{"compound": "Y₃Pd₈Cu", "space_group": "Cm", "method": "PBEsol", "DOS near E_F (about ±0.4 eV) [states/eV per atom]": 0.541}